Simulation summary

zincblende gallium phosphide (F-43m), Zr atom occupying a Ga lattice site (Zr_Ga), net spin 1 μB at charge 0 and 2 μB at charge -1 by DD-r²SCAN (remark: such values missed their lab check) => vertical optical emission energy, conduction band to defect, charge 0 before capture 0.33 eV, vertical defect-to-conduction-band transition energy, initial charge -1 0.47 eV, vertical optical emission energy, defect to valence band, charge -1 before capture 1.88 eV, optical ionization energy (vertical) for hole detrapping from charge 0 2.03 eV
the reactant complex of the gas-phase protolysis MoOCl3 + (CH3)2NNH2 → MoO(CH3N(CH3)NH)Cl2 + HCl, doublet by ωB97X-D3(BJ) => r_H–Cl (bond formed during the reaction) 2.36 angstrom, Mayer bond order of the H–Cl bond formed in the reaction 0.06
gaseous RuO(NH2)3F by ωB97X-D3(BJ) => magnitude of the dipole moment 4.77 D
platinum dialuminide (Fm-3m), Cu atom occupying an Al lattice site (Cu_Al), rich limits set by the pure elements or spontaneous vacancies, ignoring other compounds by optB86b-vdW on r²SCAN geometries (remark: not checked against measurements) => dissolution energy of Cu from bulk Cu (Pt-rich) 0.03 eV, dissolution energy of Cu from bulk Cu (Al-rich) 1.36 eV
aqueous-phase In–N bond scission by HF + H₃O⁺ in the InN model cluster InCl₂(H₂O)-NHIn(OH)₂(H₂O), 3 further explicit waters, etchant at 1 mol/L, its parts already together, a path on which the metal first binds the new group by ωB97M-V/SMD//B3LYP-D4 (remark: this method missed its lab check; a structure keeps a stray imaginary mode; includes the metal's uptake of water; the metal may hold too few waters; forms with a further bridge, which can be much lower, were left out) => free energy of the product complex with respect to the isolated reactants at 25 °C -142.1 kJ mol⁻¹
gas-phase dissociative electron attachment e⁻ + TiCl3(dmae) → TiCl2(dmae) + Cl⁻, dmae: 2-dimethylaminoethoxo by ωB97M-V//ωB97X-D3(BJ) (remark: not checked against measurements) => thermochemical onset at 0 K -0.30 eV
m-zirconia, Y-C pair (Y_Zr–C_O), charge +2, spin 1/2, on the O site with 3 Zr at a mean 2.09 Å, about C1 symmetry, nucleus: Zr with 7 O at 2.10 to 2.23 Å, 2.93 Å from the atom with the most spin by r²SCAN on HSE06 geometries => quadrupolar coupling constant of ⁹¹Zr 21.0 MHz, local spin population from Voronoi analysis 0.012 electrons
magnesium oxide (Fm-3m), Re atom occupying a Mg lattice site (Re_Mg), net spin 2 μB at charge +1 and 1 μB at charge 0 by r2SCAN (remark: the carrier changes its orbital on the way; such barriers missed their lab check, and real ones can be far lower) => classical electron capture barrier at charge +1 from the configuration coordinate diagram 0.10 eV, Marcus barrier for electron capture in charge state +1 0.09 eV, Marcus barrier height for hole trapping at the defect with charge 0 1.56 eV
m-HfO₂(001) on a-SiO₂, O vacancy (charge +1; spin moment 1 μB; 0.8 Å into the monoclinic HfO2 from the interface; nearest its centre are Hf at 1.9 Å, Hf at 2.2 Å and O at 2.4 Å) in a stack by PBEsol on HSE06 geometries (remark: atoms' shifts narrowly missed their lab check; one small model of the interface) => defect-induced ΔE_B(O 1s) (initial state, one atom 3.1 Å from the defect center, lower of 2 distinct values there) 0.27 eV, initial-state O 1s BE shift due to the defect for the atom with the higher of 2 distinct values 3.1 Å from its center 0.39 eV, initial-state contribution to the defect-induced O 1s binding-energy shift of an atom 3.2 Å from the defect's center 0.39 eV, initial-state contribution to the defect-induced Hf 4f binding-energy shift of an atom 3.5 Å from the defect's center 0.19 eV, defect-induced ΔE_B(O 1s) (initial state, one atom 3.6 Å from the defect center, lower of 2 distinct values there) 0.21 eV, initial-state O 1s BE shift due to the defect for the atom with the higher of 2 distinct values 3.6 Å from its center 0.31 eV
germanium-I, P-vacancy complex (V_Ge–P_Ge), net spin 1 μB at charge 0 and 0 μB at charge -1 by DD-r²SCAN (remark: the spin is unsure; depends on the cell's size; such values missed their lab check) => FWHM at 0 K of the luminescence from electron capture by a centre of charge 0 0.08 eV, luminescence band width at 0 K for capture of a hole by the defect with charge -1 0.04 eV
a-In-Ga-O (cation ratio In:Ga = 1:1), O atom (bonded to 2 In and 1 Ga; 3.34 Å from the defect) (the lower in coupling of 2 such) at an O vacancy with one H 3.4 Å away (charge -1; as H on metal; the missing O was bonded to 3 In and 1 Ga; the metals nearest to the vacant site are In at 1.5 Å, In at 2.0 Å, Ga at 2.2 Å, In at 3.3 Å and Ga at 3.6 Å) by r2SCAN (remark: such values missed their lab check; a learned potential made the glass; metals trap two of the electrons, and in HSE06 such forms are almost never as stable as charge +1) => ¹⁷O quadrupole coupling constant (C_Q) -4.45 MHz, quadrupole asymmetry parameter η 0.61
β-Si₃N₄(0001) (6.0 OH/nm², 6.0 NH/nm²) after uptake of 2.7 HCl/nm², 1.50 nm² cell by r²SCAN+rVV10 (remark: a rebuilt layer, which a real surface needn't reach; the starting surface has a lower form) => broken backbonds per supercell 4